transition-state theory on r2SCAN+rVV10 gives the reaction GaCl3(g) → GaCl2* + Cl* (dissociative adsorption) at the two atoms of one dimer (bare Si and bare Si) on Si(001)-(2×1):Cl surface, apart from the reacting sites (cell cross-section 2.36 nm² parallel to the surface) (remark: this method missed its lab check on barriers; the saddle may be that of another motion) a base-10 logarithm of the rate constant (s⁻¹) at 1000 °C, with the adsorbed state as the initial state of 11.0.
transition-state theory on RPBE//r2SCAN+rVV10 gives the etch step (*NH)3SiF + HF(g) + H2O(g) → (*NH)2SiF2 + *NH2 + H2O(g) (HF breaking the Si-N back bond, with H2O as the proton's relay; NH in place of three of the site's O neighbours) on α-cristobalite SiO$_2$(101) with 4.9 Q3 silanols per nm² (simulation cell with a 1.63 nm² cross-section parallel to the surface) (remark: r2SCAN+rVV10 missed its lab check on barriers; a lower path may exist) a base-10 logarithm of the forward rate constant in s⁻¹ at 25 °C, with the adsorbed state as the initial state of -12.3, a base-10 logarithm of the forward rate constant in s⁻¹ at 250 °C, with the adsorbed state as the initial state of -2.2 and a base-10 logarithm of the forward rate constant in s⁻¹ at 600 °C, with the adsorbed state as the initial state of 3.2.
transition-state theory on HSE06-D3(BJ)//r2SCAN+rVV10 predicts that the reaction H* + H* → H2(g) (recombinative desorption) at the two atoms of one dimer (Si-H and Si-H) on otherwise clean Si(001)-2×1, with one P atom just under the site (2.36 nm² cell) (remark: r2SCAN+rVV10 missed its lab check on barriers; its electronic state is in doubt) has a log10 k (k in s⁻¹) at 400 °C of -5.5, a log10 k (k in s⁻¹) at 600 °C of -1.1, a log10 k (k in s⁻¹) at 800 °C of 1.6 and a log10 k (k in s⁻¹) at 1000 °C of 3.5.
transition-state theory on HSE06-D3(BJ)//r2SCAN+rVV10 gives the ligand transfer O* + Hacac → O-H* + acac*, which hands acac to a top Mo atom (originally bonded to 6 O) on α-MoO$_3$ (010), clean surface (simulation cell with a 1.29 nm² cross-section parallel to the surface) (remark: not checked against measurements; the slab may be too thin) a base-10 logarithm of the forward rate constant in s⁻¹ at 150 °C, with the adsorbed state as the initial state of -0.9, a base-10 logarithm of the forward rate constant in s⁻¹ at 250 °C, with the adsorbed state as the initial state of 1.7 and a base-10 logarithm of the forward rate constant in s⁻¹ at 350 °C, with the adsorbed state as the initial state of 3.4.
transition-state theory on rev-vdW-DF2//r2SCAN+rVV10 gives the reaction SiH2Cl* + H* → SiH2* + HCl(g) (elimination from an adsorbed fragment; the group's Cl leaves with the other site's H) at two bonded surface atoms (Ge-SiH2Cl and Ge-H) on hydrogen-passivated germanium (110) surface outside the reaction site (cell cross-section 1.36 nm² parallel to the surface) (remark: not checked against measurements; the products lie above the transition state) a log10 k (k in s⁻¹) at 300 °C of -3.1, a log10 k (k in s⁻¹) at 400 °C of -0.8 and a log10 k (k in s⁻¹) at 500 °C of 1.0.
transition-state theory on rev-vdW-DF2//r2SCAN+rVV10 predicts that the reaction O-AlMe2* + H2O → O-AlMe(OH)* + CH4 (co-reactant's ligand exchange; following O-H* + AlMe3 → O-AlMe2* + CH4; the grafted Al is bonded to one O and one OH of the surface) on amorphous InGaZnO$_4$ with an areal OH density of 6.9 groups/nm² (cell cross-section 1.16 nm² parallel to the surface) (remark: r2SCAN+rVV10 missed its lab check on barriers; one patch of a glass that a learned potential made; other bonds change too; the barrier may be largely the molecule's release from another site) has a base-10 logarithm of the rate constant (s⁻¹) at 300 °C, with the adsorbed state as the initial state of 5.8 and a base-10 logarithm of the rate constant (s⁻¹) at 400 °C, with the adsorbed state as the initial state of 6.8.
transition-state theory on r2SCAN+rVV10 gives the reaction SiH2Cl2(g) → SiHCl2* + H* (dissociative adsorption; SiHCl2 goes to the Si atom and H to the Ga atom) at the two atoms of one dimer (bare Si and bare Ga) on clean silicon (001) surface with a 2×1 reconstruction (cell cross-section 2.36 nm² parallel to the surface) (remark: this method missed its lab check on barriers) a base-10 logarithm of the rate constant (s⁻¹) at 800 °C, with the adsorbed state as the initial state of 8.7 and a base-10 logarithm of the rate constant (s⁻¹) at 1000 °C, with the adsorbed state as the initial state of 9.2.
transition-state theory on RPBE//r2SCAN+rVV10 gives the reaction H* + H* → H2(g) (recombinative desorption) at two neighbouring top atoms (Ge-H and Ge-H) on Si(111) surface with H termination (cell cross-section 1.15 nm² parallel to the surface) (remark: r2SCAN+rVV10 missed its lab check on barriers) a log10 k (k in s⁻¹) at 400 °C of 1.9, a log10 k (k in s⁻¹) at 600 °C of 4.7, a log10 k (k in s⁻¹) at 800 °C of 6.4 and a log10 k (k in s⁻¹) at 1000 °C of 7.7.
transition-state theory on ωB97M-V//r2SCAN+rVV10 gives the reaction Ga(C2H5)3(g) → Ga(C2H5)2* + C2H5* (dissociative adsorption; Ga(C2H5)2 goes to the P atom and C2H5 to the In atom) at the two atoms of one dimer (bare In and bare P) on pristine mixed-dimer-terminated InP(001)-2×4 (cell cross-section 2.77 nm² parallel to the surface) (remark: r2SCAN+rVV10 missed its lab check on barriers; a lower path may exist) a base-10 logarithm of the rate constant (s⁻¹) at 400 °C, with the adsorbed state as the initial state of 8.6, a base-10 logarithm of the rate constant (s⁻¹) at 550 °C, with the adsorbed state as the initial state of 9.4 and a base-10 logarithm of the rate constant (s⁻¹) at 700 °C, with the adsorbed state as the initial state of 9.9.
transition-state theory on ωB97M-V//r2SCAN+rVV10 predicts that the reaction O-H* + Ti(OiPr)4 → O-Ti(OiPr)3* + iPrOH (first ligand exchange) on amorphous Ta$_2$O$_5$ with an areal OH density of 4.7 groups/nm² (cell cross-section 1.27 nm² parallel to the surface) (remark: r2SCAN+rVV10 missed its lab check on barriers; one patch of a glass that a learned potential made; the products lie above the transition state) has a base-10 logarithm of the rate constant (s⁻¹) at 100 °C, with the adsorbed state as the initial state of 3.1, a base-10 logarithm of the rate constant (s⁻¹) at 200 °C, with the adsorbed state as the initial state of 5.1, a base-10 logarithm of the rate constant (s⁻¹) at 300 °C, with the adsorbed state as the initial state of 6.5 and a base-10 logarithm of the rate constant (s⁻¹) at 400 °C, with the adsorbed state as the initial state of 7.4.
transition-state theory on r2SCAN+rVV10 predicts that the reaction N-H* + SiH3(NSi2H6) → N-SiH3* + disilazane (first ligand exchange) on β-Si$_3$N$_4$(0001) with 6.0 surface NH$_2$ and 6.0 surface NH species per square nanometre (cell cross-section 1.50 nm² parallel to the surface) (remark: this method missed its lab check on barriers; a higher saddle may lie on the way; a lower path may exist) has a base-10 logarithm of the rate constant (s⁻¹) at 300 °C, with the adsorbed state as the initial state of 3.1 and a base-10 logarithm of the rate constant (s⁻¹) at 400 °C, with the adsorbed state as the initial state of 4.3.
transition-state theory on RPBE//r2SCAN+rVV10 gives the reaction CoCp(CO)2 → Co(C5H5)(CO)* + CO* (dissociative adsorption) on bare Mo(110) facet (cell cross-section 1.12 nm² parallel to the surface) (remark: r2SCAN+rVV10 missed its lab check on barriers) a base-10 logarithm of the rate constant (s⁻¹) at 100 °C, with the adsorbed state as the initial state of 11.7 and a base-10 logarithm of the rate constant (s⁻¹) at 200 °C, with the adsorbed state as the initial state of 12.0.
transition-state theory on rev-vdW-DF2//r2SCAN+rVV10 gives the reaction H* + H* → H2(g) (recombinative desorption) at two neighbouring top atoms (Ga-H and Ga-H) on H-covered GaN(0001), strained by −1.5% in its plane (H on three top atoms in four, 1.02 nm² cell) (remark: r2SCAN+rVV10 missed its lab check on barriers) a log10 k (k in s⁻¹) at 700 °C of 1.8, a log10 k (k in s⁻¹) at 900 °C of 4.0 and a log10 k (k in s⁻¹) at 1100 °C of 5.5.
transition-state theory on r2SCAN+rVV10 gives the reaction N-AlMe(OiPr)* + NH3 → N-Al(NH2)(OiPr)* + CH4 (co-reactant's ligand exchange; following N-H* + AlMe2(OiPr) → N-AlMe(OiPr)* + CH4; the grafted Al is bonded to one N and one NH2 of the surface) on AlN(10$\bar{1}$0) with NH$_2$ on every surface Al and H on every surface N, one per atom (cell cross-section 0.93 nm² parallel to the surface) (remark: this method missed its lab check on barriers; a lower path may exist) a base-10 logarithm of the rate constant (s⁻¹) at 300 °C, with the adsorbed state as the initial state of -4.7 and a base-10 logarithm of the rate constant (s⁻¹) at 400 °C, with the adsorbed state as the initial state of -2.0.
transition-state theory on rev-vdW-DF2//r2SCAN+rVV10 gives the reaction O-H* + Hf(NEtMe)4 → O-Hf(NEtMe)3* + HNEtMe (first ligand exchange) on hydroxylated m-HfO$_2$($\bar{1}$11), OH_t = 2.3 nm⁻² and OH_br = 2.3 nm⁻² (t = terminal, br = bridging) (cell cross-section 1.31 nm² parallel to the surface) (remark: r2SCAN+rVV10 missed its lab check on barriers; a lower path may exist) a base-10 logarithm of the rate constant (s⁻¹) at 100 °C, with the adsorbed state as the initial state of 11.6, a base-10 logarithm of the rate constant (s⁻¹) at 200 °C, with the adsorbed state as the initial state of 11.8, a base-10 logarithm of the rate constant (s⁻¹) at 300 °C, with the adsorbed state as the initial state of 12.0 and a base-10 logarithm of the rate constant (s⁻¹) at 400 °C, with the adsorbed state as the initial state of 12.1.
transition-state theory on RPBE//r2SCAN+rVV10 gives the reaction Cl* + H* → HCl(g) (recombinative desorption) at neighbouring atoms of two dimers in one row (Si-Cl and Si-H) on H-passivated Si(001)-2×1, except at the reaction site, with a single subsurface Sn atom just below that site (cell cross-section 2.36 nm² parallel to the surface) (remark: r2SCAN+rVV10 missed its lab check on barriers; a lower path may exist; the products lie above the transition state) a log10 k (k in s⁻¹) at 400 °C of -6.0, a log10 k (k in s⁻¹) at 600 °C of -1.4, a log10 k (k in s⁻¹) at 800 °C of 1.5 and a log10 k (k in s⁻¹) at 1000 °C of 3.5.